{"formula": "gas-phase elimination of an atomic bromine anion from IrCl2Br2⁻ to leave IrCl2Br", "xc": "ωB97M-V//ωB97X-D3(BJ)", "remark": "not checked against measurements", "D(0 K) [eV]": 3.03}
{"formula": "Rh_6/Gr", "case": "unreacted with the surface", "xc": "DFT (PBEsol)", "remark": "the same calculation in r2SCAN+rVV10 missed its lab check", "energy of the heaped or upright form less the flat-lying form [eV]": -0.61}
{"formula": "reaction cyclo[CH(SiCl2)CHCHCHCH]* → (Cp)* + SiCl2* on Sc/Si-terminated ScSi(010) (axes c < a < b)", "xc": "optB88-vdW//rev-vdW-DF2", "remark": "the same calculation in rev-vdW-DF2 missed its lab check; the program warned about an electronic state; the saddle is mainly another motion than the bond's breaking; further bonds break past the saddle", "energy barrier for the surface reaction from the adsorbed initial state [eV]": 0.39}
{"formula": "isolated Br⁰–Bi⁰ atom pair", "case": "lowest electronic state found, classical scattering by the repulsive part of the potential, Bi striking Br at rest, by laboratory energy", "xc": "scalar-relativistic r2SCAN", "remark": "not checked against measurements", "nuclear stopping cross-section S_n(E) at E = 362 eV [eV Å²]": 798, "nuclear stopping cross-section S_n(E) at E = 1085 eV [eV Å²]": 1520, "nuclear stopping cross-section S_n(E) at E = 3615 eV [eV Å²]": 2860, "nuclear stopping cross-section S_n(E) at E = 10846 eV [eV Å²]": 4670}
{"formula": "amorphous multicomponent oxide with In, Ga and Zn cations in a mole ratio of 2:1:2", "case": "O atom (neighbours Ga at 1.92 Å (which has 4 O), In at 2.11 Å (5 O), In at 2.21 Å (4 O); 3.25 Å from the defect) at an O vacancy (charge +1; the missing O was bonded to 3 In and 1 Zn; nearest metals In at 2.0 Å, Zn at 2.1 Å, In at 2.2 Å, In at 2.6 Å and Zn at 3.6 Å)", "xc": "HSE06 on r2SCAN geometries", "remark": "not checked against measurements; a learned potential made the glass; this form is never the stable one in HSE06", "¹⁷O a_iso [MHz]": -35.0, "¹⁷O hyperfine coupling A_xx (smallest-magnitude principal value) [MHz]": -27.7, "¹⁷O hyperfine tensor eigenvalue of second-largest magnitude [MHz]": -27.8, "¹⁷O HFC tensor principal value of greatest magnitude [MHz]": -49.6}
{"formula": "GaN", "sg": "P63mc", "case": "wurtzite structure, under a constant hydrostatic pressure of 4 GPa, in tension along [0001], other stresses relaxed, stress and strain counted from the hydrostatic state", "xc": "DFT (PBEsol)", "remark": "not checked against measurements", "ideal tensile strength σ_ideal at the first Cauchy stress maximum [GPa]": 38.6, "engineering strain corresponding to the ideal tensile strength [%]": 15}
{"formula": "wurtzite-type Al0.75Sc0.25N with lanthanum substituted on 8.33% of the cation sites", "case": "(0001) film at -2% biaxial strain, one quasi-random Al32Sc12La4N48 cell, single domain", "xc": "r2SCAN+rVV10", "frozen-ion piezoelectric constant e33 [C m⁻²]": -0.68, "internal-relaxation part of the piezoelectric stress coefficient e33 [C m⁻²]": 2.57, "clamped-ion elastic stiffness C33 [GPa]": 387}
{"formula": "O vacancy in W(110)/m-HfO2(010)/W(110) with Δn_O = +5.6 nm⁻²", "case": "9.0 Å from the electrode's outer plane at interface 1, in the monoclinic HfO2, at a site bonded to 3 Hf, 9.4×10¹³ per cm²", "xc": "LAK", "remark": "one site in one model; not checked against measurements", "formation energy with E_F at the electrode Fermi level, relative to O2 molecules [eV]": 6.77, "energy cost of moving oxygen from this site to an interstitial site deep in the electrode (negative when favourable) [eV]": 7.42, "E(O moved to nearer interface) − E(O at this site) [eV]": 2.85}